Computed values

## ScPtCo₂ in #123, at p = 10 GPa
DFT (PBEsol) results
remark: doubtful: it relaxed to a cell whose proportions differ from the given one's by over 8%
theoretical bandgap energy: 0.00 eV

## K₂PtF₆ in #225
DFT (PBEsol) results
ε(0): 6.9

## Co₃PdNi₈ in #12
EAM (force field) results
Voigt–Reuss–Hill shear modulus: 71.99 GPa
modulus of elasticity (Hill average): 190.2 GPa
Γ-point frequency of the computational cell's topmost phonon branch: 310.8 1/cm
mixing energy relative to CoNi₂ and PdNi₂ in the I4/mmm structure: 9.577 meV atom⁻¹
ν (Hill average): 0.321
v_L (polycrystal): 5.453 km/s

## TiAuIn2 in P4/mmm
WC results
density of states N(E) averaged over approximately E_F ± 0.2 eV: 0.571 states/eV per atom
mean Fermi velocity ⟨v_F⟩: 4.204 10⁵ m/s

## MgBe₂ZnSe₂S₂ in #3
r²SCAN+D3(BJ)-ATM results
ΔE_f: -1.11 eV atom⁻¹

## Sr₂La₂Ag₂Se₅S in #12
r2SCAN meta-GGA results
electron effective mass: 0.46 m_0

## AgTaCl₆ in #148, (0001) plane strained biaxially by +1.5%
HSE06 hybrid DFT results
wavenumber of the lowest-lying optical phonon at the Brillouin zone centre (negative if imaginary): 27.04 1/cm

## ZnSe in P6222
HSE06+D3 results
theoretical bandgap energy: 1.72 eV
measured: ZnSe (zincblende, F-43m): band gap 2.7 eV (298 K)

## HfTaAl₄ in #216
SCAN results
ΔE_f: -0.33 eV atom⁻¹

## Mn₂GaC MAX phase
MS1 results
ΔE_f: -0.15 eV atom⁻¹

## GaSi₅ in #164
vdW-DF3-opt2 results
ΔE_f: 0.48 eV atom⁻¹

## wurtzite MnTe
DFT (PBEsol) results
remark: not the ground state
wavenumber of the lowest-lying optical phonon at the Brillouin zone centre (negative if imaginary): 30.61 1/cm

## EuRhGa in #129
DFT (PBEsol) results
density of states N(E) averaged over approximately E_F ± 0.2 eV: 1.429 states/eV per atom
degree of spin polarisation around E_F: 82.98 %
Voigt–Reuss–Hill shear modulus: 29.16 GPa
modulus of elasticity (Hill average): 75.41 GPa
C11: 109.1 GPa
C12: 46.73 GPa

## BaMgAl₃ in #119, +2% [100] uniaxial strain, lateral dimensions fixed
DFT (PBEsol) results
remark: without LO-TO splitting
highest Γ-point phonon frequency: 315 1/cm

## Bi2O2Se in I4/mmm
DFT (PBEsol) results
remark: without LO-TO splitting
highest Γ-point phonon frequency: 431 1/cm

## ZrNbWPd in Immm, +1% uniaxial strain along [010]
r2SCAN meta-GGA results
wavenumber of the lowest-lying optical phonon at the Brillouin zone centre (negative if imaginary): 52.89 1/cm